Simulation summary

* TiWTa2Ge4Si4 (C222): r2SCAN mean separation ⟨d⟩ between tungsten and its 14 closest neighbors 2.908 Å